DFT results

BaVNiP2 in I-4m2 | SevenNet-0 (machine-learned potential) | cell volume per atom 19 Å3/atom
Pt2AgB in Cmmm | DFT-PBEsol | average DOS within approximately ±0.4 eV of the Fermi level 0.353 states/eV per atom | largest normal-mode wavenumber at the simulation cell's Brillouin-zone center 723.5 cm⁻¹
MgCdZn2Te4 in Cm | SevenNet-0+D3(BJ) (machine-learned potential) | K_0 44 GPa
In3GaSeS3 in Pm | DFT-HSE06 | lowest optical-branch frequency at the BZ center (negative for an imaginary mode) 44.39 cm⁻¹
K2PdH2 in I4/mmm | MS2 | calculated band gap 0.8 eV
TiMo3 in Fm-3m | r²SCAN+rVV10 | average DOS within approximately ±0.2 eV of the Fermi level 0.777 states/eV per atom | average electron speed at the Fermi level 5.726 10⁵ m/s
K3In2I5 in C2/m | PET-MAD-S 1.6 (machine-learned potential) | cell volume per atom 44 Å3/atom
TaNbW2C3 in R3m | PET-MAD-S 1.6 (machine-learned potential) (remark: without LO-TO splitting) | ω_max(Γ) 698 cm⁻¹
Ge5Si3 in Pm | DFT-PBEsol (remark: without LO-TO splitting) | ω_max(Γ) 401 cm⁻¹
WTeSe4 in P2/m | optB88-vdW | average DOS within approximately ±0.4 eV of the Fermi level 0.528 states/eV per atom | largest normal-mode wavenumber at the simulation cell's Brillouin-zone center 215.7 cm⁻¹
In3Al2GaN6 in C2/m | TASK | m_e* 0.20 m_e
Sr2CoIrIn4 in Amm2 | DFT-HSE06 | calculated band gap 0.0 eV
Ga5NAs4 in I-4m2 | DFT-PBEsol | ΔE_f -0.2 eV/atom
Bi2S3 in R-3c, -0.8% uniaxial strain along [0001] | DFT-PBEsol | E_strain 0.140 meV per atom | stress along the uniaxial loading direction (positive for tension) -0.204 GPa
Ag2CdGeS4 in I-42m, -2% uniaxial strain along [100] | DFT-HSE06 | lowest optical-branch frequency at the BZ center (negative for an imaginary mode) 41.11 cm⁻¹
AlAgZn in P-6m2 | DFT-HSE06 | lowest optical-branch frequency at the BZ center (negative for an imaginary mode) -42.10 cm⁻¹
Ba2Cu3O5 in Cmmm | vdW-DF-cx | average DOS within approximately ±0.2 eV of the Fermi level 0.344 states/eV per atom
TaBTe in R-3m | r²SCAN+D3(BJ) | crystallographic density D_x 10.58 g/cm³ | average nearest-neighbour interatomic distance 2.374 Å | unit cell dimension a 3.313 Å | cell parameter along the c axis 31.63 Å | mean distance d_avg of the 3 nearest atoms from the Te site 2.792 Å
WMnNiAl in F-43m | vdW-DF-C09 | cell volume per atom 13 Å3/atom
Rb2NaLiBr4 in P4mm | HSE06+BSE | BSE refractive index at 589 nm 1.826
MoPtS3Te in P3m1 | PBEsol+DMFT | largest local d moment surviving at long times in the paramagnet 0.111 μ_B | max. instantaneous d moment 1.837 μ_B
SnPtO4 in Fdd2 | PET-OMAD-S (machine-learned potential) | G_H 84.06 GPa | polycrystalline Young's modulus (Hill) 222.5 GPa | largest normal-mode wavenumber at the simulation cell's Brillouin-zone center 750.5 cm⁻¹ | enthalpy of mixing ΔH_mix from the Pnnm end members PtO2 and SnO2 35.41 meV per atom | ν_VRH 0.324 | polycrystalline longitudinal sound velocity 5.933 km/s
Mg5Ag in R32, fixed Mg5In cell | DFT-PBEsol | ab-plane electron-phonon resistivity at 300 K 7.837 μΩ cm | c-axis resistivity due to electron-phonon scattering at 300 K 6.066 μΩ cm | electron-phonon interaction constant lambda 0.299 | electron MFP at 300 K 18.48 nm
CdHg5S4Se2 in P1 | r²SCAN+D3(BJ) | cell volume per atom 24 Å3/atom